We ran HSE06 ΔSCF on r2SCAN geometries on an O atom (of a hydroxyl; neighbours Zn at 1.91 Å (which has 4 O), Zn at 1.97 Å (4 O), Zn at 2.12 Å (5 O); H at 1.007 Å; 1.01 Å from the defect) at interstitial H (charge -1; as a hydroxyl; nearest metals Zn at 2.5 Å, Zn at 2.6 Å, Zn at 2.6 Å, In at 2.9 Å and In at 2.9 Å) in amorphous oxide with a metal composition of In:Ga:Zn = 5:1:3 (remark: a learned potential made the glass; metals trap two of the electrons, and in HSE06 such forms are almost never as stable as charge +1; includes a lasting rearrangement of the glass; without the cell's charged background, about 0.2 eV higher per unit of positive charge) and found that its core-level O 1s binding-energy shift (relative to its element's mean in the defect-free film) is 0.90 eV.
When the gas-phase reaction Al(C2H5)2F → AlH(C2H5)F + C2H4 is calculated with PBE0-D3(BJ), the magnitude of the transition state's imaginary frequency is 652 cm-1, the C-H distance in the transition state (breaking bond) is 1.74 Å, the Al-C distance in the transition state (breaking bond) is 2.12 Å and the Al-H distance in the transition state (forming bond) is 1.668 Å.
We ran r2SCAN ΔSCF on r2SCAN+rVV10 geometries on a surface Mg atom (bonded to 3 F and 3 O; 1.0 Å below the surface's top heavy atom; one of 12 alike) of fluorinated MgO(111), with 13.1 bridging F per nm² (remark: its lab check passed, but had no case like this; its calibration, in a metal, may not carry over) and found that its core-level Mg 2p3/2 binding energy (from the vacuum level, calibrated to one measured line) is 56.68 eV.
We ran r2SCAN + SOC + Boltzmann transport with a constant mean free path on HfCuSi [Pnma] (r2SCAN structure, axes b < a < c) (remark: not checked against measurements) and found that its transverse orbital magnetoresistance Δρ/ρ (averaged over three axes, with field times mean free path at 100 T nm) is 2.0 %, its transverse orbital magnetoresistance Δρ/ρ (averaged over three axes, with field times mean free path at 1000 T nm) is 52 %, its longitudinal orbital magnetoresistance Δρ/ρ (averaged over three axes, with field times mean free path at 100 T nm) is 0.88 % and its longitudinal orbital magnetoresistance Δρ/ρ (averaged over three axes, with field times mean free path at 1000 T nm) is 20 %.
When Sn on Ga's site with added H near the interface of amorphous Al2O3 on amorphous InGaZnO4 (6.9 Å into the amorphous InGaZnO4 from interface 1) is calculated with HISS (remark: one site in one model; includes a wider rearrangement of the stack; not checked against measurements), the binding energy (positive if bound) relative to a free H atom (Fermi level at the VBM of amorphous InGaZnO4) is 6.39 eV, the binding energy (positive if bound) relative to a free H atom (Fermi level at mid-gap of amorphous InGaZnO4) is 4.61 eV and the binding energy (positive if bound) relative to a free H atom (Fermi level at the CBM of amorphous InGaZnO4) is 2.84 eV.
We ran HSE06 hybrid DFT on a-In-Ga-Zn-O (In:Ga:Zn = 2:3:1) containing an F_i defect (fluoride site at q = -1, F–In bond lengths 2.09 and 2.23 Å, Fermi level at the CBM, referenced to ½F2) (remark: a learned potential made the glass; not checked against measurements; one site in one model) and found that its formation energy (charge -1) is -3.47 eV.
When As replacing O in zincite (ZnO) (charge +1, spin 1, about C1 symmetry, nucleus: O with 4 Zn at 1.92 to 1.99 Å, 3.34 Å from the atom with the most spin) is calculated with HSE06 hybrid DFT, the principal ¹⁷O hyperfine value (smallest in size) is -4.87 MHz, the principal ¹⁷O hyperfine value (middle in size) is -4.96 MHz, the principal ¹⁷O hyperfine value (largest in size) is -19.9 MHz and the core-polarization part of the isotropic ¹⁷O hyperfine coupling is 4.09 MHz.
When an O atom (bonded to 2 In, 1 Ga and 1 Zn at 1.95 to 2.15 Å) in amorphous In-Ga-Zn oxide (In:Ga:Zn = 2:2:1) (defect-free, quenched sample 6) is calculated with r2SCAN with semicore states (remark: such values missed their lab check; a learned potential made the glass), the quadrupole coupling C_Q of ¹⁷O is -2.00 MHz.
We ran LAK on r2SCAN geometries on an O atom (bonded to 2 In and 2 Zn; 3.92 Å from the defect) at interstitial H (charge +1; as a hydroxyl; nearest metals In at 2.5 Å, In at 2.6 Å, In at 2.9 Å, In at 3.2 Å and Zn at 3.2 Å) in amorphous InZnO_x (In/Zn = 1/1) (remark: such values missed their lab check; a learned potential made the glass; includes a lasting rearrangement of the glass) and found that its quadrupole coupling C_Q of ¹⁷O is 1.49 MHz.
We ran optB88-vdW//rev-vdW-DF2 on the NH3(a) + I(a) → NH2(a) + HI(a) step at the silicon-terminated (011) plane of the MnP-type phase of RhSi (indexed with b < a < c) (remark: not checked against measurements) and found that its reaction energy (each species adsorbed separately) is 1.15 eV.
We ran HISS on one N atom replacing one O atom in amorphous In-Ga oxide (In:Ga atomic ratio 1:1) (where the host O had bonds of 1.83 Å to Ga and 2.11 and 2.16 Å to In, Fermi level at the bottom of the conduction band, with respect to 1/2 N2 and 1/2 O2) (remark: a learned potential made the glass; not checked against measurements, and a related check on crystals missed; a single hole may be bound too weakly; one site in one model) and found that its formation energy (charge 0) is 4.65 eV.
We ran PBE0-D3(BJ)/SMD//B3LYP-D4 with no outer waters on the formation of [ReO2F3(HF)] and H2O from [ReO2F3(H2O)] and HF in aqueous solution (remark: not checked against measurements, and ωB97M-V/SMD's mean absolute error on binding constants is 8.1 log units) and found that its log10 of the equilibrium constant at 25 °C is -8.0.
When TaCl5 adsorbed on a bare CoSi2(111) slab with a Si-Co-Si surface trilayer (molecularly adsorbed at 0.91 per nm²) is calculated with vdW-DF2 (remark: at best metastable, as a reacted form is lower in r2SCAN+rVV10), the shortest bond from adsorbate Ta to surface Co is 2.65 Å.
We ran RPBE on α-MoSi2 and found that its change in relaxed volume from rev-vdW-DF2's is 1.5 %.
When the gas-phase dissociation NbEtCl4⁺ → NbCl4⁺ + C2H5 is calculated with ωB97M-V//ωB97X-D3(BJ) (remark: not checked against measurements), the dissociation energy at 0 K is 0.66 eV.
We ran scalar-relativistic r2SCAN on a free pair of neutral vanadium and technetium atoms (lowest electronic state found, positive when Tc carries the partial positive charge) and found that its dipole moment (0.25 Å apart) is 3.85 D, its dipole moment (0.3 Å apart) is 1.14 D, its dipole moment (0.35 Å apart) is 0.94 D, its dipole moment (0.4 Å apart) is -0.80 D, its dipole moment (0.45 Å apart) is -2.77 D and its dipole moment (0.5 Å apart) is -4.26 D.
We ran r2SCAN+rVV10 on the reaction C2H5* → C2H5(g) (desorption of a radical) at a surface N adatom on otherwise H-covered GaN(0001)-(2×2) N-adatom surface (next to an H-covered Ga atom, in-plane cell area 1.05 nm²) (remark: not checked against measurements) and found that its desorption energy is 3.73 eV.
We ran DFT (PBEsol) on wurtzite AlN with charge-compensating vacancies on 2.08% of cation sites and 2.08% of N sites (σ = 0, Al47N47 supercell) and found that its static permittivity perpendicular to c (at fixed strain) is 8.40 and its static permittivity along c (at fixed strain) is 10.66.
When the reaction [C2H5O]* + Hf(OtBu)4 → OtBu* + [C2H5O]Hf(OtBu)3 (Hf(OtBu)4 = tetrakis(tert-butoxo)hafnium) at a full inhibitor layer of ethanol (bound by EtOH → C2H5O* + ½ H2; 5.7 per nm²), less one molecule per cell, on Ru(0001) (clean surface) (1.57 nm² supercell, gas pressure 10 Pa) is calculated with transition-state theory on r2SCAN+rVV10 (remark: not checked against measurements; an unconfirmed saddle; the separated products may be too high; with estimated vibrations), the log10 of the net rate per site in s⁻¹, ignoring competing reactions (150 °C) is -14.0, the log10 of the net rate per site in s⁻¹, ignoring competing reactions (250 °C) is -12.4 and the log10 of the net rate per site in s⁻¹, ignoring competing reactions (350 °C) is -11.2.
We ran DFT (PBEsol) on Ir cluster with 3 atoms on Rh(111) (lowest-energy 3D or upright configuration) and found that its shortest Ir-Ir distance within the cluster is 2.31 Å, its shortest distance to a surface Rh atom is 2.42 Å, its net Bader charge on the cluster is -0.13 e, its net Hirshfeld spin moment on the cluster is 0.0 μB and its adhesion energy against the free cluster frozen in this shape (positive if bound) is 9.46 eV.
We ran harmonic transition-state theory on rev-vdW-DF2 on SiH3F(ads) → SiH2F(ads) + H(ads) on Si-terminated IrSi(011) (axes b < a < c) (remark: this method missed its lab check on barriers; it probably has a faster way to split; DFT didn't follow the whole path; the saddle is mainly another motion than the bond's breaking) and found that its log10 of the forward rate constant in s⁻¹ (200 °C) is 12.1, its log10 of the forward rate constant in s⁻¹ (300 °C) is 12.1, its log10 of the forward rate constant in s⁻¹ (400 °C) is 12.1, its log10 of the backward rate constant in s⁻¹ (300 °C, per site at unit coverages) is -0.8 and its log10 of the reaction probability per collision from the gas (300 °C) is -0.6.
When the Σ = 9 (114) symmetric tilt boundary about [1-10] in bcc tungsten decorated with interstitial oxygen (oxygen at an areal density of one atom per 0.21 nm² of interface, tensile loading normal to the interface at 0 K, no transverse strain allowed, 34-site bicrystal with a minimum width of 4.5 Å and interfaces 13 Å apart) is calculated with r2SCAN meta-GGA (remark: not checked against measurements; the boundary with O rearranged before its highest stress), the change in the ideal tensile strength from the clean boundary's is -19.0 %.
We ran HSE06 ΔSCF on r2SCAN+rVV10 geometries on a C atom (bonded to 3 F and C; one of 2 alike) of intact adsorbed hexafluoroacetylacetone (enol) on a-InGaZnO4 (6.9 OH/nm²) (at a coverage of 0.86/nm²) (remark: its lab check passed, but had no case like this; one small patch, and a learned potential made the glass; the surface is metastable, as it has a lower form; at best metastable, as a reacted form is lower; a bond of the surface opens) and found that its core-level C 1s binding energy (from the vacuum level of the adsorbate-free surface, calibrated to one measured line) is 297.54 eV.
When an N atom (in C12H16HfN; bonded to 2 H and Hf; accepting 2 H bonds from O) of the adsorbed product of the step O-Hf(MeCp)2(OMe)* + NH3 → O-Hf(MeCp)2(NH2)* + MeOH (earlier: Hf(MeCp)2Me(OMe) binds at O-H and loses Me as CH4) on hydroxylated α-cristobalite SiO2(101) (single silanols, 4.9 OH/nm²) (at a coverage of 0.61/nm²) is calculated with r2SCAN on r2SCAN+rVV10 geometries (remark: the product may have lower forms), the Bader charge of N (ground state) is -1.42 e, the Bader charge of N (with the core hole, counting its charge) is -1.32 e and the adsorbate's gain of Bader electrons with the core hole (which overstates the charge transfer) is 0.13.